Calculated properties

r2SCAN meta-GGA run on Sr12Ag2MgIn (space group #65) finished: mean distance from Mg to its 8 nearest neighbours = 3.515 Å
r2SCAN meta-GGA run on CaMgN12 (space group #22) finished: mean distance from Mg to its 8 nearest neighbours = 2.402 Å